DFT results

TiPbLi2Cl8 (space group No. 2) | DFT-HSE06 | calculated least direct gap: 2.54 eV | calculated band gap with spin-orbit coupling: 2.47 eV | calculated least direct gap with spin-orbit coupling: 2.49 eV
SnTl2Ce (space group No. 123) | DFT-r2SCAN | electrons per atom (filled shells, Tl 6p): 1.7 | band centre from the Fermi level (filled shells, Tl 6p): -2.85 eV | electrons per atom (filled shells, Sn 5s): 1.4 | band centre from the Fermi level (filled shells, Sn 5s): -6.85 eV | electrons per atom (filled shells, Sn 5p): 2.4 | band centre from the Fermi level (filled shells, Sn 5p): -2.18 eV